{"formula": "isolated Ir adatom at the B-type step (triangular microfacet) on Os(0001)", "xc": "GGA-PBEsol", "remark": "the same calculation in r2SCAN+rVV10 missed its lab check on barriers", "hopping barrier on the upper terrace [eV]": 0.729, "hopping barrier along the step's foot [eV]": 0.898, "barrier for descending the step by a hop, from its upper edge [eV]": 0.289, "Ehrlich-Schwoebel barrier by a hop (descent saddle less terrace saddle) [eV]": -0.421}
{"formula": "isolated Ir adatom at the B-type step (triangular microfacet) on Pt(111)", "xc": "r2SCAN+rVV10", "remark": "this method missed its lab check on barriers; functionals disagree on its spin; the slab's magnetism may be an artefact", "hopping barrier on the upper terrace [eV]": 0.307, "hopping barrier along the step's foot [eV]": 0.764, "barrier for descending the step by a hop, from its upper edge [eV]": 0.705, "Ehrlich-Schwoebel barrier by a hop (descent saddle less terrace saddle) [eV]": 0.168, "barrier for descending the step by exchange, from its upper edge [eV]": 0.353, "Ehrlich-Schwoebel barrier by exchange (descent saddle less terrace saddle) [eV]": -0.184}
{"formula": "a single Zr adatom at an A step (with a square microfacet) of Pd(111)", "xc": "GGA-PBEsol", "remark": "the same calculation in r2SCAN+rVV10 missed its lab check on barriers; the adatom is metastable, as it's lower once it enters or rearranges the surface", "hopping barrier on the upper terrace [eV]": 0.098, "hopping barrier along the step's foot [eV]": 0.580, "barrier for descending the step by a hop, from its upper edge [eV]": 1.333, "Ehrlich-Schwoebel barrier by a hop (descent saddle less terrace saddle) [eV]": 1.235, "barrier for descending the step by exchange, from its upper edge [eV]": 0.253, "Ehrlich-Schwoebel barrier by exchange (descent saddle less terrace saddle) [eV]": 0.155}
{"formula": "In/Rh(100), single adatom at a close-packed step", "xc": "r2SCAN+rVV10", "remark": "this method missed its lab check on barriers; the program warned about an electronic state; the slab's magnetism may be an artefact", "hopping barrier on the upper terrace [eV]": 0.560, "hopping barrier along the step's foot [eV]": 0.410, "barrier for descending the step by a hop, from its upper edge [eV]": 0.816, "Ehrlich-Schwoebel barrier by a hop (descent saddle less terrace saddle) [eV]": 0.350}
{"formula": "isolated Ta adatom at the A-type step (square microfacet) of Ti(0001)", "xc": "GGA-PBEsol", "remark": "the same calculation in r2SCAN+rVV10 missed its lab check on barriers; the adatom is metastable, as it's lower once it enters or rearranges the surface; it may sink or react before it hops; the program warned about an electronic state", "hopping barrier on the upper terrace [eV]": 0.041, "hopping barrier along the step's foot [eV]": 0.393, "Ehrlich-Schwoebel barrier by a hop (descent saddle less terrace saddle) [eV]": 1.683, "barrier for descending the step by exchange, from its upper edge [eV]": 0.193, "Ehrlich-Schwoebel barrier by exchange (descent saddle less terrace saddle) [eV]": 0.007}
{"formula": "isolated Nb adatom at the B-type step (triangular microfacet) on Cu(111)", "xc": "r2SCAN+rVV10", "remark": "this method missed its lab check on barriers; the adatom is metastable, as it's lower once it enters or rearranges the surface; functionals disagree on its spin", "hopping barrier on the upper terrace [eV]": 0.015, "hopping barrier along the step's foot [eV]": 0.194, "barrier for descending the step by a hop, from its upper edge [eV]": 0.831, "Ehrlich-Schwoebel barrier by a hop (descent saddle less terrace saddle) [eV]": 0.827, "barrier for descending the step by exchange, from its upper edge [eV]": 0.027, "Ehrlich-Schwoebel barrier by exchange (descent saddle less terrace saddle) [eV]": 0.022}
{"formula": "Mg/W(110), single adatom at a close-packed step", "xc": "GGA-PBEsol", "remark": "the same calculation in r2SCAN+rVV10 missed its lab check on barriers", "hopping barrier on the upper terrace [eV]": 0.244, "hopping barrier along the step's foot [eV]": 0.268, "barrier for descending the step by a hop, from its upper edge [eV]": 0.578, "Ehrlich-Schwoebel barrier by a hop (descent saddle less terrace saddle) [eV]": 0.430}
{"formula": "isolated Co adatom at the A-type step (square microfacet) of Ag(111)", "xc": "RPBE", "remark": "the same calculation in r2SCAN+rVV10 missed its lab check on barriers", "hopping barrier on the upper terrace [eV]": 0.057, "hopping barrier along the step's foot [eV]": 0.350, "barrier for descending the step by a hop, from its upper edge [eV]": 0.422, "Ehrlich-Schwoebel barrier by a hop (descent saddle less terrace saddle) [eV]": 0.354, "barrier for descending the step by exchange, from its upper edge [eV]": 0.161, "Ehrlich-Schwoebel barrier by exchange (descent saddle less terrace saddle) [eV]": 0.093}